Simulation summary

* Pbcn dimolybdenum carbide (010) on a P4_2/mnm titanium dioxide (101) substrate: r²SCAN+rVV10 (remark: this method failed a lab check: work of separation) separation work 2.80 J/m2
* Fm-3m CeO2(111) on P-3m1 MgBe2N2(0001): r²SCAN+rVV10 separation work 0.801 J/m2, closest atomic contact across the interface 1.62 Å, dipole potential step across the interface -0.206 eV
* Fm-3m potassium chloride (110) on a P2_1/c tricalcium tungstate (010) substrate: r²SCAN+rVV10 separation work 0.796 J/m2, closest atomic contact across the interface 2.47 Å, dipole potential step across the interface -1.94 eV
* Fm-3m NaI(100) on I4/mmm Li2CN2(101): r²SCAN+rVV10 separation work 0.378 J/m2, closest atomic contact across the interface 2.48 Å, dipole potential step across the interface 0.612 eV
* Fm-3m neodymium monoselenide (100) on a Fm-3m yttrium dodecaboride (100) substrate: r²SCAN+rVV10 separation work 1.96 J/m2, closest atomic contact across the interface 2.55 Å, work function difference (film minus the substrate) -2.57 eV
* F-43m zinc sulfide (100) on an I4_1/a SrZnF4(001) substrate: r²SCAN+rVV10 separation work 0.949 J/m2, closest atomic contact across the interface 2.10 Å, dipole potential step across the interface 1.05 eV
* P6_3mc aluminum nitride (11-20) on a F-43m aluminum phosphide (110) substrate: r²SCAN+rVV10 separation work 1.43 J/m2, closest atomic contact across the interface 1.85 Å, dipole potential step across the interface -1.02 eV
* Fm-3m palladium(100) on a Fm-3m scandium arsenide (100) substrate: r²SCAN+rVV10 separation work 3.32 J/m2, closest atomic contact across the interface 2.65 Å, work function difference (film minus the substrate) 0.855 eV
* P6_3/mmc titanium(10-11) on a P-1 Te3SeO8(001) substrate: r²SCAN+rVV10 (remark: this method failed a lab check: work of separation) separation work 6.87 J/m2
* P4/nmm tungsten trioxide (001) on a P-31m calcium metaantimonate (10-12) substrate: r²SCAN+rVV10 separation work 0.651 J/m2, closest atomic contact across the interface 2.11 Å, dipole potential step across the interface -0.343 eV
* I4/mmm molybdenum disilicide (001) on a P2_1/c hafnium oxide (10-1) substrate: r²SCAN+rVV10 (remark: this method failed a lab check: work of separation) separation work 1.52 J/m2
* chromium(110) coating on baddeleyite-type hafnium oxide (−111): r²SCAN+rVV10 (remark: this method failed a lab check: a work of adhesion's change between two substrates) ideal work of separation (W_sep) 2.07 J/m2, min(W_sep, 2γ_metal) 2.07 J/m2, equilibrium wetting angle θ_eq 110 degrees